1. InGaZnO₄ quenched into the amorphous state at 270 K ps⁻¹, Zn atom (bonded to 4 O; 2.46 Å from the defect) at interstitial H (charge -1; as H on metal; nearest metals Ga at 1.6 Å, Zn at 2.3 Å, Zn at 2.5 Å, In at 3.1 Å and Ga at 3.1 Å): HSE06 on r²SCAN geometries (remark: such values missed their lab check; a learned potential made the glass; usually not the lowest form at this charge) zinc-67 quadrupolar coupling C_Q -27.0 MHz